Simulation summary

We ran GGA-PBEsol on RbPtO6Cl (space group P312) (uniaxial strain ε = -0.5% along [0001]) and found that its computed bandgap energy is 1.60 eV.